{"compound": "YAg2GaSi", "space_group": "Cmcm", "method": "DFT-HSE06", "calculated bandgap energy [eV]": 0.00}